formula	case	theory	remark	mode-averaged phonon scattering rate at 2 THz due solely to defect-induced mass disorder [ns⁻¹]	mode-averaged phonon scattering rate at 3 THz due solely to defect-induced mass disorder [ns⁻¹]	mode-averaged phonon scattering rate at 4 THz due solely to defect-induced mass disorder [ns⁻¹]	mode-averaged phonon scattering rate at 6 THz due solely to defect-induced mass disorder [ns⁻¹]	mode-averaged phonon scattering rate at 8 THz due solely to defect-induced mass disorder [ns⁻¹]	mode-averaged phonon scattering rate at 12 THz due solely to defect-induced mass disorder [ns⁻¹]
4H-SiC	Cr_C defect, 4H phase, k site of the C sublattice, charge state 0, spin moment 2 μB per defect, Cr relaxed off-center as in a vacancy–interstitial complex, defect density 1e20 cm⁻³	PBEsol (partly with r2SCAN force constants) + T-matrix and Boltzmann transport	the same calculation in r2SCAN missed its lab check; leaves out scattering by the defect's spin or reorientation; from a small supercell, whose images affect the defect strongly	0.18	1.1	4.6	60	90	43